First-principles data

With LAK on r²SCAN geometries, we obtain for a Ga atom (bonded to 4 O at 1.83 to 1.89 Å) in InGaZnO4 quenched into the amorphous state at 3 K ps⁻¹ (undefected host, quenched structure no. 5) (remark: such values missed their lab check; a learned potential made the glass) a quadrupole coupling C_Q of ⁷¹Ga of -15.8 MHz. With ωB97M-V without VV10//ωB97X-D3(BJ), we obtain for gaseous BClI2 (name: chlorodiiodoborane) (remark: not checked against measurements) a mean static electronic polarizability of 14.5 Å³.